Computed values

| Crystal | Space group | Functional | Remark | Enthalpy of formation [eV atom⁻¹] |
|---|---|---|---|---|
| monoclinic Mg₂Zn₂SiGeO₈ | Cm, no. 8 | MACE-MPA-0 (machine-learned potential) | - | -2.24 |
| K2O6BrCl | R3m | SevenNet-0 (machine-learned potential) | - | -0.74 |
| monoclinic InGaAl₂O₆ | Cm, no. 8 | PBEsol+D3(BJ) | doubtful: it includes the strain energy of another functional's geometry | -2.37 |
| cubic Sr₂TaTiO₆ | Fm3̄m, no. 225 | MS2 | doubtful: it includes the strain energy of another functional's geometry | -3.11 |
| monoclinic SnSiGe₄N₈ | Pm, no. 6 | LDA | - | -0.50 |
| monoclinic TiPtSe₃Te | Cm, no. 8 | PET-OMAD-S (machine-learned potential) | doubtful: it includes the strain energy of another functional's geometry | -0.68 |
| hexagonal Y₄AsPSe₃ | P6̄m2, no. 187 | r2SCAN | - | -1.66 |
| Mo2ZrTi2N5 | C2/m | PBE | doubtful: it includes the strain energy of another functional's geometry | -1.34 |
| monoclinic Sn₂Si₃C₂Ge₃ | Cm, no. 8 | PBE | - | 0.35 |
| rhombohedral ordered Sc₀.₅In₀.₅N | R3̄m, no. 166 | optB86b-vdW | doubtful: it includes the strain energy of another functional's geometry | -0.98 |
| tetragonal Cd₂Al₅ | I4/mmm, no. 139 | PW91 | doubtful: it includes the strain energy of another functional's geometry | 0.08 |
| SnSSe | P-3m1 | PBE+D3(BJ) | - | -0.44 |
| Ba4Zr2SnPbO12 | I4/mmm | revPBE | - | -2.44 |
| NaLaSn2O6 | I-42m | LDA | doubtful: it includes the strain energy of another functional's geometry | -2.43 |
| rhombohedral InAlO₃ | R3m, no. 160 | PBEsol | - | -2.31 |
| tetragonal Bi₂O₂S | I4/mmm, no. 139 | LDA | - | -1.01 |